Computed values

A15 Mo3Ge in Pm-3n, r2SCAN structure / PBEsol + Boltzmann transport with a constant relaxation time (remark: the same calculation in r2SCAN missed its lab check on Hall coefficients for a constant mean free path; the mean Hall coefficient's sign depends on the scattering that is assumed) / ordinary weak-field Hall coefficient at 295 K (negative if electron-like) 0.247 ×10⁻¹⁰ m³/C
ZrAl3-type Pd3Tl in I4/mmm, DFT-r2SCAN optimised crystal structure / r²SCAN+SOC + Boltzmann transport with a constant relaxation time (remark: the same calculation in r2SCAN missed its lab check on Hall coefficients for a constant mean free path) / ordinary weak-field Hall coefficient at 295 K (negative if electron-like) (field along a) 13.7 ×10⁻¹⁰ m³/C / ordinary weak-field Hall coefficient at 295 K (negative if electron-like) (field along c) -0.327 ×10⁻¹⁰ m³/C / ordinary weak-field Hall coefficient at 295 K (negative if electron-like) (averaged over directions) 9.01 ×10⁻¹⁰ m³/C
LaNi9Si2 in I41/amd, r2SCAN structure / PBEsol + Boltzmann transport with a constant relaxation time (remark: the same calculation in r2SCAN missed its lab check on Hall coefficients for a constant mean free path; so anisotropic that a polycrystal's value can lie far from the mean) / ordinary weak-field Hall coefficient at 295 K (negative if electron-like) (field along a) 0.894 ×10⁻¹⁰ m³/C / ordinary weak-field Hall coefficient at 295 K (negative if electron-like) (field along c) -3.72 ×10⁻¹⁰ m³/C / ordinary weak-field Hall coefficient at 295 K (negative if electron-like) (averaged over directions) -0.643 ×10⁻¹⁰ m³/C
ZrPd2 in I4/mmm, DFT-r2SCAN optimised crystal structure / PBEsol + Boltzmann transport with a constant mean free path (remark: the same calculation in r2SCAN missed its lab check; the lattice has imaginary phonons at 295 K in one or more functionals; the mean Hall coefficient's sign depends on the scattering that is assumed; so anisotropic that a polycrystal's value can lie far from the mean) / ordinary weak-field Hall coefficient at 295 K (negative if electron-like) (field along a) -0.419 ×10⁻¹⁰ m³/C / ordinary weak-field Hall coefficient at 295 K (negative if electron-like) (field along c) 2.14 ×10⁻¹⁰ m³/C / ordinary weak-field Hall coefficient at 295 K (negative if electron-like) (averaged over directions) 0.434 ×10⁻¹⁰ m³/C
BaRh2B2 in I4/mmm, r2SCAN structure / r²SCAN+SOC + Boltzmann transport with a constant relaxation time (remark: the same calculation in r2SCAN missed its lab check on Hall coefficients for a constant mean free path; the mean Hall coefficient's sign depends on the scattering that is assumed) / ordinary weak-field Hall coefficient at 295 K (negative if electron-like) (field along a) -9.15 ×10⁻¹⁰ m³/C / ordinary weak-field Hall coefficient at 295 K (negative if electron-like) (field along c) 14.1 ×10⁻¹⁰ m³/C / ordinary weak-field Hall coefficient at 295 K (negative if electron-like) (averaged over directions) -1.39 ×10⁻¹⁰ m³/C
TiN, DFT-r2SCAN optimised crystal structure / r²SCAN + Boltzmann transport with a constant relaxation time (remark: this method missed its lab check on Hall coefficients for a constant mean free path) / ordinary weak-field Hall coefficient at 295 K (negative if electron-like) -0.942 ×10⁻¹⁰ m³/C
PdSe in P42/m, r2SCAN structure / r²SCAN + Boltzmann transport with a constant relaxation time (remark: this method missed its lab check on Hall coefficients for a constant mean free path; its Fermi surface is small, so slight doping could change this greatly; it has a gap, or nearly one, in some functional, so may be no metal) / ordinary weak-field Hall coefficient at 295 K (negative if electron-like) (field along a) -584 ×10⁻¹⁰ m³/C / ordinary weak-field Hall coefficient at 295 K (negative if electron-like) (field along c) -637 ×10⁻¹⁰ m³/C / ordinary weak-field Hall coefficient at 295 K (negative if electron-like) (averaged over directions) -602 ×10⁻¹⁰ m³/C
MnP-type PdSi in Pnma, r2SCAN structure, axes b < a < c / LAK + Boltzmann transport with a constant relaxation time (remark: the same calculation in r2SCAN missed its lab check on Hall coefficients for a constant mean free path) / ordinary weak-field Hall coefficient at 295 K (negative if electron-like) (field along a) 0.480 ×10⁻¹⁰ m³/C / ordinary weak-field Hall coefficient at 295 K (negative if electron-like) (field along b) -3.01 ×10⁻¹⁰ m³/C / ordinary weak-field Hall coefficient at 295 K (negative if electron-like) (field along c) 0.489 ×10⁻¹⁰ m³/C / ordinary weak-field Hall coefficient at 295 K (negative if electron-like) (averaged over directions) -0.680 ×10⁻¹⁰ m³/C
CrGa4 in Im-3m, DFT-r2SCAN optimised crystal structure / PBEsol + Boltzmann transport with a constant mean free path (remark: the same calculation in r2SCAN missed its lab check; the mean Hall coefficient's sign depends on the scattering that is assumed; may not be converged) / ordinary weak-field Hall coefficient at 295 K (negative if electron-like) 55.6 ×10⁻¹⁰ m³/C
ZrNi2Al5 in I4/mmm / r²SCAN + Boltzmann transport with electron-phonon scattering (remark: this method missed its lab check on Hall coefficients for a constant mean free path; so anisotropic that a polycrystal's value can lie far from the mean) / ordinary weak-field Hall coefficient at 295 K (negative if electron-like) (field along a) 5.63 ×10⁻¹⁰ m³/C / ordinary weak-field Hall coefficient at 295 K (negative if electron-like) (field along c) 0.649 ×10⁻¹⁰ m³/C / ordinary weak-field Hall coefficient at 295 K (negative if electron-like) (averaged over directions) 3.97 ×10⁻¹⁰ m³/C / phonon-limited Hall mobility at 295 K (from the means over directions) 29 cm²/(V s)
LuZnSn2 in P4/nmm, DFT-r2SCAN optimised crystal structure / LAK + Boltzmann transport with a constant relaxation time (remark: the same calculation in r2SCAN missed its lab check on Hall coefficients for a constant mean free path) / ordinary weak-field Hall coefficient at 295 K (negative if electron-like) (field along a) 0.902 ×10⁻¹⁰ m³/C / ordinary weak-field Hall coefficient at 295 K (negative if electron-like) (field along c) 0.979 ×10⁻¹⁰ m³/C / ordinary weak-field Hall coefficient at 295 K (negative if electron-like) (averaged over directions) 0.928 ×10⁻¹⁰ m³/C
LaNiZn in P-62m, DFT-r2SCAN optimised crystal structure / HSE06 + Boltzmann transport with a constant mean free path (remark: the same calculation in r2SCAN missed its lab check) / ordinary weak-field Hall coefficient at 295 K (negative if electron-like) (field along a) -0.961 ×10⁻¹⁰ m³/C / ordinary weak-field Hall coefficient at 295 K (negative if electron-like) (field along c) 0.295 ×10⁻¹⁰ m³/C / ordinary weak-field Hall coefficient at 295 K (negative if electron-like) (averaged over directions) -0.542 ×10⁻¹⁰ m³/C